Computed values

Crystal  Symmetry  Method  Remark  Result
Li$_{2}$SnGeSeS$_{3}$  Cm  mBJ  -  m$_{h}$* (harmonic average over directions) 0.662 m₀
KHgBiBr$_{3}$Cl$_{3}$  P1  SOGGA  doubtful  m$_{h}$* (harmonic average over directions) 2.891 m₀
CuNb$_{2}$O$_{6}$ (copper(II) niobate)  P$\bar{1}$  DFT-r2SCAN  not the ground state; doubtful  m$_{h}$* (harmonic average over directions) 1.264 m₀
Rb$_{2}$K$_{2}$BeAs$_{2}$  R$\bar{3}$m  TM  doubtful  m$_{h}$* (harmonic average over directions) 1.773 m₀
Ba$_{4}$BiAs$_{3}$O$_{10}$  P1  DFT-r2SCAN  -  m$_{h}$* (harmonic average over directions) 3.357 m₀; G$_{VRH}$ 19.48 GPa; modulus of elasticity (Hill average) 51.15 GPa; isotropic Poisson ratio (VRH) 0.313; longitudinal sound velocity v$_{l}$ (polycrystalline) 3.471 km s⁻¹
SnGe$_{4}$SiN$_{8}$  R3m  DFT-PBEsol  -  m$_{h}$* (harmonic average over directions) 0.718 m₀; G$_{VRH}$ 162.0 GPa; modulus of elasticity (Hill average) 393.9 GPa; C11 474.5 GPa; C12 128.9 GPa
SrLa$_{2}$O$_{2}$F$_{4}$  I4/mmm  DFT-PBEsol  doubtful  m$_{h}$* (harmonic average over directions) 4.219 m₀
AlGa$_{3}$O$_{4}$F$_{4}$  P$\bar{6}$m2  DFT-r2SCAN  -  m$_{h}$* (harmonic average over directions) 2.379 m₀; G$_{VRH}$ 70.41 GPa; modulus of elasticity (Hill average) 185.9 GPa; C11 282.3 GPa; C12 184.4 GPa; C13 46.42 GPa
Rb4Pd2Se3S  Cm  DFT-r2SCAN  doubtful  m$_{h}$* (harmonic average over directions) 1.227 m₀
MgCdHg$_{2}$Te$_{4}$  Pm  DFT-PBEsol  doubtful: the gap is so narrow that the bands may be inverted  m$_{h}$* (harmonic average over directions) 0.097 m₀
CdAl$_{2}$SeTe$_{3}$  P1  DFT-HSE06  doubtful  m$_{h}$* (harmonic average over directions) 0.707 m₀
TiAs$_{2}$O$_{6}$H$_{2}$  P$\bar{3}$  rVV10  -  m$_{h}$* (harmonic average over directions) 1.024 m₀; G$_{VRH}$ 32.85 GPa; modulus of elasticity (Hill average) 76.66 GPa; C11 111.6 GPa; C12 1.79 GPa
PbZn$_{3}$S$_{4}$  P$\bar{4}$3m  MGGAC  -  m$_{h}$* (harmonic average over directions) 0.939 m₀
AlNbO4  Cmmm  DFT-PBEsol  -  m$_{h}$* (harmonic average over directions) 1.651 m₀; G$_{VRH}$ 118.7 GPa; modulus of elasticity (Hill average) 301.9 GPa; isotropic Poisson ratio (VRH) 0.272; longitudinal sound velocity v$_{l}$ (polycrystalline) 8.761 km s⁻¹
Tl$_{2}$NiBr$_{5}$  I4mm  DFT-PBEsol  doubtful: the gap is so narrow that the bands may be inverted  m$_{h}$* (harmonic average over directions) 1.095 m₀
CsAgCdSe$_{2}$  Cmme  DFT-PBEsol  -  m$_{h}$* (harmonic average over directions) 0.702 m₀; G$_{VRH}$ 8.30 GPa; modulus of elasticity (Hill average) 21.79 GPa; highest Gamma-point phonon wavenumber of the calculated cell 244.3 cm⁻¹; isotropic Poisson ratio (VRH) 0.313; longitudinal sound velocity v$_{l}$ (polycrystalline) 2.313 km s⁻¹